First-principles data

With r2SCAN, we obtain for BaAgAu2Ga (I-4m2) a density of states within about 0.2 eV of the Fermi level of 0.388 states/eV per atom, a Drude plasma energy (mean over directions) of 4.904 eV, a Drude plasma energy (in the basal plane) of 5.341 eV, a Drude plasma energy (along c) of 3.886 eV, a resistivity times mean free path, ρλ (mean over directions) of 15.98 10⁻¹⁶ Ω m² and a resistivity times mean free path, ρλ (in the basal plane) of 13.50 10⁻¹⁶ Ω m².
Calculations on WMoPt2 intermetallic (Pmmm, no. 47) with WC yield a density of states within about 0.2 eV of the Fermi level of 0.785 states/eV per atom and a mean Fermi velocity of 3.727 10⁵ m/s.
With r2SCAN+SOC, we obtain for zirconium copper germanide (Zr2CuGe) (P4/mmm, no. 123) a density of states within about 0.2 eV of the Fermi level of 0.711 states/eV per atom.
Calculations on ytterbium ruthenium phosphide (YbRu2P2) (I4/mmm, no. 139) with HSE06 yield a density of states within about 0.2 eV of the Fermi level of 0.228 states/eV per atom.
Calculations on zirconium titanium telluride (ZrTiTe4) (C2/m, no. 12) (+2.4% strain applied along the [100] axis) with r2SCAN+D3(BJ) yield a density of states within about 0.2 eV of the Fermi level of 0.308 states/eV per atom, an energy relative to the unstrained cell of 1.525 meV/atom and a uniaxial stress, positive in tension of 0.620 GPa.
With LDA (VWN), we obtain for scandium sulfide (Sc4S) (R-3m, no. 166) (under 1 GPa pressure) a density of states within about 0.2 eV of the Fermi level of 1.396 states/eV per atom.
With PBEsol+SOC, we obtain for RhNiCu2 intermetallic (Pmm2, no. 25) a density of states within about 0.2 eV of the Fermi level of 1.205 states/eV per atom, a largest spin moment on one atom of 0.437 μB and a largest orbital moment on one atom, in size of 0.030 μB.
Calculations on kotulskite (PdTe) (P63/mmc, no. 194) with HSE06 yield a density of states within about 0.2 eV of the Fermi level of 0.394 states/eV per atom and a mean Fermi velocity of 6.831 10⁵ m/s.